| compound | symmetry | method | calculated direct band gap [eV] |
|---|---|---|---|
| PdAs₂S₄ | C2/m | r2SCAN+rVV10 | 1.30 |
| TiGeNOF₉ | P2₁3 | HSE06 | 5.20 |